First-principles data

MACE-MPA-0+D3(BJ) (machine-learned potential) run on monoclinic Y2HfO5 (C2/c), Nb_Hf defect, 1 in 4 finished: substitution energy = 3.2 eV
r2SCAN+SOC run on monoclinic Ag6Zn6Sn (C2/m), Cd_Ag defect (site 3 of 3), 1 in 12 (remark: doubtful: the cells may differ in a second way, such as a distortion that only some of them made, so their differences needn't come from the stated change) finished: substitution energy = -0.1 eV